Crystal  Symmetry  System  Theory  Remark  Result
Si3N4  -  recoil event initiated on the nitrogen sublattice, beta-Si3N4 lattice, 182 atoms, 0 K, site with 3 Si nearest neighbours and on no triad axis, knock-on direction ca. 3° off [0001], at 34° to an outgoing bond vector, extrapolating to pass 0.1 Å from an N site after 2.9 Å  r2SCAN molecular dynamics  not checked against measurements  threshold displacement energy (for any lasting damage) 19.7 eV
wurtzite AlN with silicon substituted on 18.8% of cation sites and a compensating cation-vacancy concentration of 6.25% of cation sites  -  cell and ions relaxed to zero stress, single Al36Si9N48 SQS cell  HSE06  this method missed its lab check  theoretical band gap (counting any defect levels) 4.63 eV
P at the Σ7 (0001) twist boundary in hexagonal close-packed Ru  -  1.33 nm² per solute atom  RPBE  only its sign in r2SCAN was checked against measurements  Rice-Wang change in the work of separation per solute atom (negative if embrittling) (solute left where the cleavage finds it) -0.66 eV
amorphous SiO2 with 4.1 OH per nm²  -  etch step (*O)2SiF2 + HCl(g) + H2O(g) → (*O)SiClF2 + *OH + H2O(g) (HCl breaking the Si-O back bond, with H2O as the proton's relay; once the site has reacted with 1 HF), at a site where one Si atom starts bonded to F at 1.57, F at 1.58, O at 1.59, O at 1.61 Å, 1.45 nm² cell  r2SCAN+rVV10  one patch of a glass that a learned potential made; one site of one small amorphous model; the surface is metastable, as it has a lower form  Bader charge of the reacting Si atom at the transition state 3.32 e; Bader charge of the reacting Cl atom at the transition state -0.76 e
gas-phase dissociation AlMe(NH2)⁻ → Al(NH2) + CH3⁻  -  -  ωB97M-V//ωB97X-D3(BJ)  not checked against measurements  dissociation energy at 0 K 2.46 eV
a Ge dangling bond (backed by three Ge) with added H near the interface of Al2O3 on Ge(001)  -  0.5 Å into the Ge from interface 2, the lower (001) face of Ge against Al2O3  r2SCAN  one site in one model; a lower structure may be missing; not checked against measurements  binding energy (positive if bound) relative to a free H atom (charge 0 before and after) 3.00 eV; binding energy (positive if bound) relative to a free H atom (Fermi level at the VBM of Ge) 2.88 eV; binding energy (positive if bound) relative to a free H atom (Fermi level at mid-gap of Ge) 2.75 eV; binding energy (positive if bound) relative to a free H atom (Fermi level at the CBM of Ge) 2.62 eV
isolated system of one neutral lithium atom and one neutral iridium atom  -  lowest-energy electronic solution found  scalar-relativistic r2SCAN  -  highest occupied orbital energy (0.125 Å apart) -6.60 eV; highest occupied orbital energy (0.15 Å apart) -6.60 eV; highest occupied orbital energy (0.2 Å apart) -6.65 eV; highest occupied orbital energy (0.25 Å apart) -6.76 eV; highest occupied orbital energy (0.3 Å apart) -6.91 eV; highest occupied orbital energy (0.35 Å apart) -7.05 eV
dissociation AlCl* → Al* + Cl* on Al/Ir-terminated IrAl(110)  -  -  rev-vdW-DF2  this method puts whole depositions too far uphill  reaction energy (each species adsorbed separately) 1.03 eV
O vacancy with added 2 F near the interface of SiO2 on the polar faces of GaN  -  GaN(0001)/a-SiO2, Ga face, interface 1, distance 0.7 Å into a-SiO2  HISS  one site in one model; not checked against measurements  passivation reaction energy (negative if exothermic) exchanging atoms with F2 molecules (Fermi level at mid-gap of GaN) -9.39 eV; passivation reaction energy (negative if exothermic) from 2 HF, releasing H2 (Fermi level at mid-gap of GaN) -3.31 eV
wurtzite GaN  P63mc  Pd_Ga defect, spin-polarized, total moment 2 μB at charge state -1 and 1 μB at charge state -2  r2SCAN  one charge would lose its carrier to a band; the carrier changes its orbital on the way; from an extrapolated curve; such barriers missed their lab check, and real ones can be far lower  classical capture barrier from the configuration-coordinate curves (hole capture at charge -2) 1.86 eV
wurtzite AlN co-doped with Sr (4.17% of cation sites) and Hf (4.17% of cation sites)  -  fully relaxed, single Al44Sr2Hf2N48 SQS, single domain  r2SCAN+rVV10  this method missed its lab check  piezoelectric constant d33 7.1 pm/V; piezoelectric constant d31 -2.8 pm/V; piezoelectric constant d15 -3.3 pm/V; piezoelectric constant d33,f of a clamped film (along c) 5.16 pm/V
bare Si(001)-2×1 capped with three atomic layers of Ge  -  reaction SiH3CH3(g) → SiH2CH3* + H* (dissociative adsorption) at the two atoms of one dimer (bare Ge and bare Ge), lateral cell area of 2.36 nm²  transition-state theory on rev-vdW-DF2//r2SCAN+rVV10  r2SCAN+rVV10 missed its lab check on barriers  log10 of the rate of crossing the barrier in s⁻¹ (from the gas at 1 Torr, per free site, 400 °C) -0.1; log10 of the rate of crossing the barrier in s⁻¹ (from the gas at 1 Torr, per free site, 600 °C) 0.6; log10 of the rate of crossing the barrier in s⁻¹ (from the gas at 1 Torr, per free site, 800 °C) 1.0; log10 of the rate of crossing the barrier in s⁻¹ (from the gas at 1 Torr, per free site, 1000 °C) 1.4; log10 of the rate constant of crossing the barrier in s⁻¹ (from the adsorbed state, 400 °C) 7.7; log10 of the rate constant of crossing the barrier in s⁻¹ (from the adsorbed state, 600 °C) 8.8
NH3-induced splitting of Ge(OH)3-OGe(OH)3 (GeO2 model cluster) at its Ge–O bond under aqueous conditions  -  with 3 extra explicit water molecules and 1 M etchant, via an associative route other than the lowest route identified  ωB97M-V/SMD//B3LYP-D4  this method missed its lab check  Gibbs energy barrier at 25 °C (largest rise from the reactants or any minimum reached first) 68.5 kJ/mol
F_O defect in a-In-Zn-O (In/Zn = 5/1)  -  charge -1, as a fluoride ion, with two electrons trapped near it, with F bonded to In at 2.13 Å, In at 2.15 Å, In at 2.51 Å  r2SCAN  a learned potential made the glass; in a larger cell the conduction band may take its electrons  highest harmonic wavenumber of the defect's atoms, with the host held 365 cm-1; Bader charge of that F -0.79 e
aqueous conversion of [Ce(HPO4)(H2O)8]⁺ (tricapped trigonal prismatic, doublet, ligand bound by 1 phosphoryl O, protonated at phosphoryl O) to [Ce(HPO4)(H2O)7]⁺ (dodecahedral, doublet, ligand bound by 1 phosphoryl O, protonated at phosphoryl O)  -  balanced by liquid water; ligand, in any protonation state: phosphate  ωB97M-V/SMD//B3LYP-D4 with 12 explicit outer waters and a learned potential's vibrations  not checked against measurements; unsure by about 10 kJ/mol  standard Gibbs energy change at 25 °C 12.0 kJ/mol
a-In-Ga-O (cation ratio In:Ga = 3:1)  -  Ga atom (bonded to 5 O at 1.87 to 2.02 Å), non-defective cell, melt-quench realization 1  r2SCAN  such values missed their lab check; a learned potential made the glass  quadrupole coupling C_Q of ⁷¹Ga 16.4 MHz; field-gradient asymmetry η 0.73
ZrO2 (polar orthorhombic, No. 29) doped with In and Ta on 6.25% and 6.25% of the cation sites respectively  -  cell and ions relaxed to zero stress, single Zr28In2Ta2O64 SQS cell, single-domain state, 1 along the long axis, 3 along P measured from the fluorite phase  r2SCAN+rVV10  not checked against measurements  elastic constant C11 357 GPa; elastic constant C22 382 GPa; elastic constant C33 369 GPa; elastic constant C23 126 GPa; elastic constant C13 103 GPa; elastic constant C12 141 GPa
RhAl  Pm-3m  free-standing 0.63 nm thick (110) film, 3 atomic layers, with 8 N atoms/nm² adsorbed in an ordered layer on the top face  r2SCAN  magnetic here, unlike the bulk, perhaps spuriously; functionals differ widely on its moments; the adsorbed layer is unstable against desorbing as molecules  largest atomic magnetic moment 0.21 μB; lowest atomic magnetic moment (negative if opposed to the largest) -0.01 μB; net sum of the atomic magnetic moments (per 7-atom cell) 0.31 μB
Cl_i defect in amorphous Ga-Zn oxide, cation ratio Ga:Zn = 2:1  -  charge -1, as a chloride ion, with Cl bonded to Zn at 2.48 Å, Zn at 2.56 Å, Ga at 2.70 Å, Zn at 2.77 Å  r2SCAN  a learned potential made the glass  highest harmonic wavenumber of the defect's atoms, with the host held 222 cm-1; Bader charge of that Cl -0.69 e
non-crystalline In–Ga–Zn oxide with [In]:[Ga]:[Zn] = 4:2:3  -  In atom (neighbours O at 2.13, 2.20, 2.21, 2.26, 2.26 and 2.33 Å; nearest metal Zn at 3.10 Å; 4.94 Å from the defect) at an O vacancy (charge +1; the missing O was bonded to 3 In and 1 Zn; nearest metals Zn at 2.0 Å, In at 2.1 Å, In at 2.5 Å, In at 3.0 Å and Zn at 3.6 Å)  HSE06 on r2SCAN geometries  not checked against measurements; a learned potential made the glass; it may ionize in a larger cell; this method's Ga and In couplings were 30 to 70% too small in two measured radicals; the isotropic part lacks core polarization; this form is never the stable one in HSE06  isotropic ¹¹⁵In hyperfine coupling 204 MHz; principal ¹¹⁵In hyperfine value (smallest in size) 200 MHz; principal ¹¹⁵In hyperfine value (middle in size) 200 MHz; principal ¹¹⁵In hyperfine value (largest in size) 214 MHz
C36 TiCr2  P63/mmc  r2SCAN structure  PBEsol + Boltzmann transport with a constant relaxation time  the same calculation in r2SCAN missed its lab check on Hall coefficients for a constant mean free path; the mean Hall coefficient's sign depends on the scattering that is assumed  ordinary weak-field Hall coefficient at 295 K (negative if electron-like) (field along a) 0.897 ×10⁻¹⁰ m³/C; ordinary weak-field Hall coefficient at 295 K (negative if electron-like) (field along c) 4.91 ×10⁻¹⁰ m³/C; ordinary weak-field Hall coefficient at 295 K (negative if electron-like) (averaged over directions) 2.23 ×10⁻¹⁰ m³/C
m-Hf0.5Zr0.5O2 (001) slab in vacuum (P21/c, 2 cation layers)  -  alternately stacked Hf and Zr planes, 2 F replacing one O at a coverage of 2 substitution(s) per 27 Å² cell on each face  r2SCAN+rVV10  not checked against measurements  mean bond length in cation layer 1 (counted from the face with the higher vacuum level) 2.089 Å; mean bond length in cation layer 2 (counted from the face with the higher vacuum level) 2.087 Å
Zn(C2H5)(dmap) adsorbed on Cu(111)  -  dmap: 1-dimethylamino-2-propoxide  rev-vdW-DF2  this method missed its lab check on binding energies  harmonic free energy of adsorption at 10 Pa (200 °C) -0.13 eV; harmonic free energy of adsorption at 10 Pa (300 °C) 0.15 eV; harmonic free energy of adsorption at 10 Pa (400 °C) 0.43 eV
an isolated pair of neutral Br and Pt atoms  -  lowest electronic state found, relative to the separate atoms  scalar-relativistic Hartree-Fock  not checked against measurements  interaction energy (0.8 Å apart) 583.9 eV; interaction energy (0.9 Å apart) 360.1 eV; interaction energy (1 Å apart) 224.0 eV
Rh(s) formation from RhF6(g) and 3 Al(CH3)3(g) with 3 Al(CH3)F2(g) and 6 CH3(g) as by-products  -  -  rev-vdW-DF2  this method missed its lab check, putting depositions too far uphill  electronic reaction energy -4.73 eV; reaction free energy with each gas at 1 bar (200 °C) -8.69 eV; reaction free energy with each gas at 1 bar (300 °C) -9.41 eV; reaction free energy with each gas at 1 bar (400 °C) -10.12 eV
amorphous InGaZnO4 (cooled at 3 K/ps)  -  O atom (bonded to 2 Ga and 1 Zn at 1.84 to 1.97 Å), defect-free, quenched sample 5  LAK on r2SCAN geometries  such values missed their lab check; a learned potential made the glass  quadrupole coupling C_Q of ¹⁷O -4.71 MHz
a-In-Zn-O (cation ratio In:Zn = 2:1)  -  O atom (bonded to 1 In and 3 Zn; 2.82 Å from the defect) at an O vacancy holding one H (charge +1; as H on metal; the missing O was bonded to 2 In and 2 Zn; nearest metals In at 2.1 Å, Zn at 2.2 Å, Zn at 2.6 Å, In at 2.6 Å and Zn at 3.3 Å)  r2SCAN  such values missed their lab check; a learned potential made the glass  quadrupole coupling C_Q of ¹⁷O -2.50 MHz; field-gradient asymmetry η 0.38
the aqueous cleavage of the Si-Si bond of Si(SiH3)(CH3)(OH)-SiH3 (a cluster model of silicon with carbon) by HF2⁻  -  3 further explicit waters, etchant at 1 mol/L, associative path  PBE0-D3(BJ)/SMD//B3LYP-D4  this method missed its lab check  Gibbs energy of the reactant complex relative to the separated reactants (25 °C) 17.6 kJ/mol; Gibbs energy of the first transition state relative to the separated reactants (Si-F forms, 25 °C) 64.9 kJ/mol; Gibbs energy of the first intermediate relative to the separated reactants (adduct, 25 °C) 55.4 kJ/mol; Gibbs energy of the second transition state relative to the separated reactants (Si-Si breaks, 25 °C) 70.9 kJ/mol; Gibbs energy of the second intermediate relative to the separated reactants (with the bond broken and a new group on the center, 25 °C) 51.7 kJ/mol; Gibbs energy of the third transition state relative to the separated reactants (3 H transfers, 25 °C) 53.5 kJ/mol
gas-phase reaction NbCl5(NCMe) → NbCl5 + MeCN  -  NCMe: acetonitrile  r2SCAN-D4//PBE0-D3(BJ)  not checked against measurements  bond dissociation enthalpy at 298 K 69.0 kJ/mol
WSi2  I4/mmm  C11b structure, in biaxial tension in (001), equal strains in the plane, free along its normal  PBEsol  not checked against measurements; in r2SCAN an instability sets in before the peak  ideal biaxial strength (first peak of the true stress) 39.0 GPa; engineering biaxial strain at the peak stress 16 %
a-In-Zn-O (cation ratio In:Zn = 1:1)  -  O atom (bonded to 2 In and 2 Zn at 1.95 to 2.19 Å), non-defective cell, melt-quench realization 4  HSE06 on r2SCAN geometries  such values missed their lab check; a learned potential made the glass  quadrupole coupling C_Q of ¹⁷O -2.89 MHz
TiN  Fm-3m  uniaxial strain ⊥ (111), zero transverse strain  r2SCAN  past the first instability in r2SCAN  strain energy (at 51% tensile strain) 2261.9 meV/atom